First-principles data

Q: What does DFT (r2SCAN) give for rhombohedral Cs2CeNp3O12 in R-3m, No. 166?
A: The magnitude of m_s(Np) with SOC is 0.92 Bohr magnetons and the net spin magnetic moment including spin–orbit interaction is 0.95 μB per formula unit.

Q: What does r2SCAN+U give for triclinic Ba4UPu3O12 in P-1, No. 2?
A: The magnitude of m_s(U) with SOC is 0.86 Bohr magnetons and the net spin magnetic moment including spin–orbit interaction is 13.48 μB per formula unit.